DFT results

Be4GaO4N [Imm2, no. 44] | HISS | HISS-predicted energy gap: 5.11 eV | calculated smallest vertical gap relative to the band gap Eg, both from HISS: 0.46 eV
Cd2Si3Se7S [P1] | HISS | HISS-predicted energy gap: 3.35 eV | calculated smallest vertical gap relative to the band gap Eg, both from HISS: 0.00 eV
2H-SiC | HISS | HISS-predicted energy gap: 3.67 eV | calculated smallest vertical gap relative to the band gap Eg, both from HISS: 2.03 eV; vs experimental value: band gap 3.3 eV (2H)
YCu3Sc2S6 [P2/m, no. 10] | HISS | HISS-predicted energy gap: 2.27 eV | calculated smallest vertical gap relative to the band gap Eg, both from HISS: 0.42 eV
ZnBeGe2N4 [I-4, no. 82] | HISS | HISS-predicted energy gap: 4.72 eV | calculated smallest vertical gap relative to the band gap Eg, both from HISS: 0.00 eV
ZnAl3GeN5 [P21, no. 4] | HISS | HISS-predicted energy gap: 5.46 eV | calculated smallest vertical gap relative to the band gap Eg, both from HISS: 0.01 eV
GaSiP2ON5 [P1, no. 1] | HISS | HISS-predicted energy gap: 6.44 eV | calculated smallest vertical gap relative to the band gap Eg, both from HISS: 0.14 eV
CuAsS [Imm2, no. 44] | HISS | HISS-predicted energy gap: 0.86 eV | calculated smallest vertical gap relative to the band gap Eg, both from HISS: 0.34 eV
normal spinel MgGa2O4 | HISS | HISS-predicted energy gap: 6.21 eV | calculated smallest vertical gap relative to the band gap Eg, both from HISS: 0.00 eV
half-Heusler LiMgAs | HISS | HISS-predicted energy gap: 2.22 eV | calculated smallest vertical gap relative to the band gap Eg, both from HISS: 0.71 eV
ZnAl2SiN4 [I-42m, no. 121] | HISS | HISS-predicted energy gap: 5.24 eV | calculated smallest vertical gap relative to the band gap Eg, both from HISS: 0.25 eV
AlBO3 [P6322] | HISS | HISS-predicted energy gap: 6.50 eV | calculated smallest vertical gap relative to the band gap Eg, both from HISS: 0.44 eV
SiSe2 [I-42d, no. 122] | HISS | HISS-predicted energy gap: 3.80 eV | calculated smallest vertical gap relative to the band gap Eg, both from HISS: 0.08 eV; vs experimental value: SiSe2 (phase not stated): band gap 2.4 eV